| Formula | System | Theory | Remark | Transition-state energy (relative to the separated reactants) [eV] | Activation barrier (from the adsorbed state) [eV] | Shift of the transition-state energy by the inhibitor (inhibited less uninhibited surface, each at its best site) [eV] |
|---|---|---|---|---|---|---|
| amorphous SiO2 surface with an OH density of 4.1 nm⁻² | reaction O-H* + RuCp2 → O-Ru(C5H5)* + CpH (RuCp2 = bis(cyclopentadienyl)ruthenium) at a full inhibitor layer of trimethoxy(propyl)silane (bound by Si(nPr)(OMe)3 + H* → SiC5H13O2* + CH4O; 2.8 per nm²), cell footprint 1.45 nm² | rev-vdW-DF2//r2SCAN+rVV10 | not checked against measurements; from a constrained structure, not a true saddle; one patch of a glass that a learned potential made; the slab has a lower form | 5.22 | 5.70 | 4.57 |